Simulation summary

Calculations on the reaction COH* → CO* + H* on Al/Co-terminated CoAl(110) with harmonic transition-state theory on rev-vdW-DF2 (remark: this method missed its lab check on barriers) yield a log10 kf(200 °C) in s⁻¹ of 5.5, a log10 kf(300 °C) in s⁻¹ of 6.9, a log10 kf(400 °C) in s⁻¹ of 7.9 and a log10(k_rev/s⁻¹) at 300 °C, per site at unit coverages of -6.0. Calculations on scission of surface-bound CH₂C(O)CHC(C)O into surface-bound CH₂C(CH)O and CCO on Ru(0001) with harmonic transition-state theory on optB88-vdW//rev-vdW-DF2 (remark: the same calculation in rev-vdW-DF2 missed its lab check on barriers) yield a log10 kf(200 °C) in s⁻¹ of 5.2, a log10 kf(300 °C) in s⁻¹ of 6.8, a log10 kf(400 °C) in s⁻¹ of 8.0 and a log10(k_rev/s⁻¹) at 300 °C, per site at unit coverages of 5.4. With harmonic transition-state theory on RPBE//rev-vdW-DF2, we obtain for the elementary step AlBr₂I* → AlBr₂* + I* on the Al-terminated (110) surface of γ-TiAl (remark: the saddle is mainly another motion than the bond's breaking) a log10 kf(200 °C) in s⁻¹ of 11.7, a log10 kf(300 °C) in s⁻¹ of 11.8, a log10 kf(400 °C) in s⁻¹ of 11.8, a log10(k_rev/s⁻¹) at 300 °C, per site at unit coverages of 10.6 and a common logarithm of the reaction probability per molecule striking the surface from the gas at 300 °C of 0.0. With harmonic transition-state theory on r²SCAN+rVV10//rev-vdW-DF2, we obtain for the reaction Ni(tmeda)Cl2* → Ni(CH3N(CH3)CH2CHN(CH3)CH3)Cl2* + H* on Ni-terminated δ-Ni2Si(100) (axes b < a < c) (tmeda: tetramethylethylenediamine) (remark: the same calculation in rev-vdW-DF2 missed its lab check on barriers; may be bound too weakly, as this method favours another spin) a log10 kf(200 °C) in s⁻¹ of 6.9, a log10 kf(300 °C) in s⁻¹ of 8.2, a log10 kf(400 °C) in s⁻¹ of 9.2, a log10(k_rev/s⁻¹) at 300 °C, per site at unit coverages of -1.4 and a common logarithm of the reaction probability per molecule striking the surface from the gas at 300 °C of 0.0. Calculations on the reaction MoO(PhEt)* → Mo(PhEt)* + O* on Mo(111) (PhEt: ethylbenzene) with harmonic transition-state theory on r²SCAN+rVV10//rev-vdW-DF2 (remark: the same calculation in rev-vdW-DF2 missed its lab check on barriers) yield a log10 kf(200 °C) in s⁻¹ of 4.0, a log10 kf(300 °C) in s⁻¹ of 5.7, a log10 kf(400 °C) in s⁻¹ of 6.8 and a log10(k_rev/s⁻¹) at 300 °C, per site at unit coverages of 5.1. Calculations on H atom transfer from adsorbed CH₂CH to the Si-terminated CoSi₂(111) surface, leaving C₂H₂* with harmonic transition-state theory on rev-vdW-DF2 (remark: this method missed its lab check on barriers) yield a log10 kf(200 °C) in s⁻¹ of 3.5, a log10 kf(300 °C) in s⁻¹ of 5.2, a log10 kf(400 °C) in s⁻¹ of 6.4 and a log10(k_rev/s⁻¹) at 300 °C, per site at unit coverages of 3.8. Calculations on the bond-breaking step that turns adsorbed CHNH₂ into adsorbed CHNH plus hydrogen adatom on Hf/N-terminated HfN(100) with harmonic transition-state theory on RPBE//rev-vdW-DF2 yield a log10 kf(200 °C) in s⁻¹ of 9.5, a log10 kf(300 °C) in s⁻¹ of 10.2 and a log10 kf(400 °C) in s⁻¹ of 10.6. Calculations on decomposition of adsorbed Co(PF₃)₃ to adsorbed Co(PF₃)₂ and adsorbed PF₃ on Co/Si-terminated CoSi(100) with harmonic transition-state theory on optB88-vdW//rev-vdW-DF2 (remark: the same calculation in rev-vdW-DF2 missed its lab check on barriers; no saddle, as the path falls straight to the products) yield a log10 kf(200 °C) in s⁻¹ of 11.2, a log10 kf(300 °C) in s⁻¹ of 11.4 and a log10 kf(400 °C) in s⁻¹ of 11.6. With harmonic transition-state theory on rev-vdW-DF2, we obtain for CH₃C(CH)(CH₂)NH₂* dissociation to CH₃C(C)(CH₂)NH₂* and H* on the Mo/N termination of β-Mo₂N(001) (remark: this method missed its lab check on barriers) a log10 kf(200 °C) in s⁻¹ of 11.1, a log10 kf(300 °C) in s⁻¹ of 11.5, a log10 kf(400 °C) in s⁻¹ of 11.8 and a log10(k_rev/s⁻¹) at 300 °C, per site at unit coverages of 7.6. With harmonic transition-state theory on optB88-vdW//rev-vdW-DF2, we obtain for the ring-opening step cyclo[CCCCHCHCH]* -> CCHCHCHCC* on the Ir(211) surface (remark: the same calculation in rev-vdW-DF2 missed its lab check on barriers) a log10 kf(200 °C) in s⁻¹ of 1.9, a log10 kf(300 °C) in s⁻¹ of 3.8, a log10 kf(400 °C) in s⁻¹ of 5.1 and a common logarithm of the rate constant of the back reaction in s⁻¹ at 300 °C of 3.3. Calculations on the reaction Ti(CH3)(Cp)* → Ti(Cp)* + CH3* on N/Ti-terminated TiN(100) with harmonic transition-state theory on optB88-vdW//rev-vdW-DF2 (remark: the same calculation in rev-vdW-DF2 missed its lab check on barriers; the saddle has no imaginary mode on a rigid slab) yield a log10 kf(200 °C) in s⁻¹ of 0.5, a log10 kf(300 °C) in s⁻¹ of 2.7, a log10 kf(400 °C) in s⁻¹ of 4.3 and a log10(k_rev/s⁻¹) at 300 °C, per site at unit coverages of 11.4. Calculations on the reaction MoBr* + H* → Mo* + HBr* on Si-terminated tetragonal MoSi2(112) with harmonic transition-state theory on r²SCAN+rVV10//rev-vdW-DF2 (remark: the same calculation in rev-vdW-DF2 missed its lab check on barriers) yield a lg(kf/s⁻¹) at 200 °C, site-normalised, unit coverages of -16.2, a lg(kf/s⁻¹) at 300 °C, site-normalised, unit coverages of -11.1, a lg(kf/s⁻¹) at 400 °C, site-normalised, unit coverages of -7.5 and a log10(k_rev/s⁻¹) at 300 °C, per site at unit coverages of 11.3. With harmonic transition-state theory on RPBE//rev-vdW-DF2, we obtain for surface decomposition of WBr₂* to WBr* + Br* on the Si termination of tetragonal-phase WSi₂(112) a log10 kf(200 °C) in s⁻¹ of 8.1, a log10 kf(300 °C) in s⁻¹ of 8.8, a log10 kf(400 °C) in s⁻¹ of 9.4 and a log10(k_rev/s⁻¹) at 300 °C, per site at unit coverages of 4.7. With harmonic transition-state theory on RPBE//rev-vdW-DF2, we obtain for the elementary step *WF₆ + *BH₂ → *WF₅ + *BH₂F on the W(110) surface (remark: an adsorbed state has a lower form, perhaps behind a barrier; the path may rise further; only an estimate, as no saddle converged; further bonds break past the saddle) a lg(kf/s⁻¹) at 200 °C, site-normalised, unit coverages of 6.1, a lg(kf/s⁻¹) at 300 °C, site-normalised, unit coverages of 7.1 and a lg(kf/s⁻¹) at 400 °C, site-normalised, unit coverages of 7.8. With harmonic transition-state theory on optB88-vdW//rev-vdW-DF2, we obtain for the reaction TiCl4* + H* → TiCl3* + HCl* on Si/Ti-terminated C54-TiSi2(131) (axes a < b < c) (remark: the same calculation in rev-vdW-DF2 missed its lab check on barriers; only an estimate, as no saddle converged; a reactant or product has no intact minimum) a lg(kf/s⁻¹) at 200 °C, site-normalised, unit coverages of 1.8, a lg(kf/s⁻¹) at 300 °C, site-normalised, unit coverages of 3.9 and a lg(kf/s⁻¹) at 400 °C, site-normalised, unit coverages of 5.3. Calculations on CF₃C(O)₂CHC(O)O(a) → CF₃C(O)₂CHCO(a) + O(a) on the Cu(111) facet with harmonic transition-state theory on rev-vdW-DF2 (remark: this method missed its lab check on barriers) yield a log10 kf(200 °C) in s⁻¹ of 5.7, a log10 kf(300 °C) in s⁻¹ of 7.1, a log10 kf(400 °C) in s⁻¹ of 8.1 and a log10(k_rev/s⁻¹) at 300 °C, per site at unit coverages of 9.1. Calculations on I atom transfer from adsorbed SiF₃I to the Si-terminated NiSi₂(111) surface, leaving SiF₃* with harmonic transition-state theory on rev-vdW-DF2 (remark: this method missed its lab check on barriers) yield a log10 kf(200 °C) in s⁻¹ of 8.6, a log10 kf(300 °C) in s⁻¹ of 9.2, a log10 kf(400 °C) in s⁻¹ of 9.7, a log10(k_rev/s⁻¹) at 300 °C, per site at unit coverages of 0.2 and a common logarithm of the reaction probability per molecule striking the surface from the gas at 300 °C of -4.5. With harmonic transition-state theory on optB88-vdW//rev-vdW-DF2, we obtain for HCO(a) → CH(a) + O(a) on the Co(0001) facet (remark: the same calculation in rev-vdW-DF2 missed its lab check on barriers) a log10 kf(200 °C) in s⁻¹ of 6.1, a log10 kf(300 °C) in s⁻¹ of 7.3, a log10 kf(400 °C) in s⁻¹ of 8.1 and a log10(k_rev/s⁻¹) at 300 °C, per site at unit coverages of 0.1. With harmonic transition-state theory on optB88-vdW//rev-vdW-DF2, we obtain for the splitting of Ta(CH₃)₃* into Ta(CH₃)₂* and CH₃* on the Al₃Ta(110) surface with aluminum as the outermost layer (remark: the same calculation in rev-vdW-DF2 missed its lab check on barriers; the saddle has no imaginary mode on a rigid slab) a log10 kf(200 °C) in s⁻¹ of 7.4, a log10 kf(300 °C) in s⁻¹ of 8.5, a log10 kf(400 °C) in s⁻¹ of 9.2 and a log10(k_rev/s⁻¹) at 300 °C, per site at unit coverages of 6.8. With harmonic transition-state theory on rev-vdW-DF2, we obtain for the reaction NiH(tmeda)Cl* + H* → Ni(tmeda)Cl* + H2* on Al/Ni-terminated NiAl(110) (tmeda: tetramethylethylenediamine) (remark: this method missed its lab check on barriers; only an estimate, as no saddle converged; further bonds break past the saddle) a lg(kf/s⁻¹) at 200 °C, site-normalised, unit coverages of 3.0, a lg(kf/s⁻¹) at 300 °C, site-normalised, unit coverages of 5.0, a lg(kf/s⁻¹) at 400 °C, site-normalised, unit coverages of 6.4 and a log10(k_rev/s⁻¹) at 300 °C, per site at unit coverages of 8.2. Calculations on the reaction Sc(Me-amd)3* → Sc(CH3NC(CH3)NCH2)(Me-amd)2* + H* on Al/Sc-terminated Al3Sc(111) (Me-amd: N,N'-dimethylacetamidinate) with harmonic transition-state theory on r²SCAN+rVV10//rev-vdW-DF2 (remark: the same calculation in rev-vdW-DF2 missed its lab check on barriers) yield a log10 kf(200 °C) in s⁻¹ of 4.3, a log10 kf(300 °C) in s⁻¹ of 5.9, a log10 kf(400 °C) in s⁻¹ of 7.0, a log10(k_rev/s⁻¹) at 300 °C, per site at unit coverages of 2.8 and a common logarithm of the reaction probability per molecule striking the surface from the gas at 300 °C of 0.0. With harmonic transition-state theory on RPBE//rev-vdW-DF2, we obtain for H₂* dissociation into 2 H* on the Ni/Si-terminated NiSi(111) surface a log10 kf(200 °C) in s⁻¹ of 6.8, a log10 kf(300 °C) in s⁻¹ of 7.2, a log10 kf(400 °C) in s⁻¹ of 7.5, a log10(k_rev/s⁻¹) at 300 °C, per site at unit coverages of 1.8 and a common logarithm of the reaction probability per molecule striking the surface from the gas at 300 °C of -4.4. With harmonic transition-state theory on optB88-vdW//rev-vdW-DF2, we obtain for MoO(OH)Cl₂(a) + H(a) → MoOCl₂(a) + H₂O(a) on Mo₃Si(110) (Si-terminated) (remark: the same calculation in rev-vdW-DF2 missed its lab check on barriers; a lower path, on which other bonds change too, may exist; only an estimate, as no saddle converged) a lg(kf/s⁻¹) at 200 °C, site-normalised, unit coverages of -3.3, a lg(kf/s⁻¹) at 300 °C, site-normalised, unit coverages of -0.3, a lg(kf/s⁻¹) at 400 °C, site-normalised, unit coverages of 1.8 and a log10(k_rev/s⁻¹) at 300 °C, per site at unit coverages of 1.6. With harmonic transition-state theory on r²SCAN+rVV10//rev-vdW-DF2, we obtain for the step Al(acac)_ad → Al_ad + acac_ad on the Ni(111) slab (acac: acetylacetonate) (remark: the same calculation in rev-vdW-DF2 missed its lab check on barriers) a log10 kf(200 °C) in s⁻¹ of -5.0, a log10 kf(300 °C) in s⁻¹ of -2.1, a log10 kf(400 °C) in s⁻¹ of -0.1 and a log10(k_rev/s⁻¹) at 300 °C, per site at unit coverages of 9.2. With harmonic transition-state theory on RPBE//rev-vdW-DF2, we obtain for decomposition of adsorbed Rh(CH₂CHCH₂)₂(CH₂CHCH) to adsorbed Rh(CH₂CHCH₂)₂ and adsorbed CH₂CHCH on Al/Rh-terminated RhAl(110) a log10 kf(200 °C) in s⁻¹ of 10.2, a log10 kf(300 °C) in s⁻¹ of 10.9, a log10 kf(400 °C) in s⁻¹ of 11.3 and a log10(k_rev/s⁻¹) at 300 °C, per site at unit coverages of 6.6. With harmonic transition-state theory on rev-vdW-DF2, we obtain for the dissociation of TaF₂* into TaF* and F* on N-terminated ε-TaN(101̄1) (remark: this method missed its lab check on barriers) a log10 kf(200 °C) in s⁻¹ of 6.1, a log10 kf(300 °C) in s⁻¹ of 7.3, a log10 kf(400 °C) in s⁻¹ of 8.2 and a log10(k_rev/s⁻¹) at 300 °C, per site at unit coverages of 5.4. With harmonic transition-state theory on r²SCAN+rVV10//rev-vdW-DF2, we obtain for the reaction SiHCl2* → SiCl2* + H* on Si-terminated ZrSi2(021) (axes c < a < b) (remark: the same calculation in rev-vdW-DF2 missed its lab check on barriers; the barrier may be too low, as DFT didn't follow the whole path) a log10 kf(200 °C) in s⁻¹ of 8.3, a log10 kf(300 °C) in s⁻¹ of 9.1, a log10 kf(400 °C) in s⁻¹ of 9.7 and a log10(k_rev/s⁻¹) at 300 °C, per site at unit coverages of 4.8.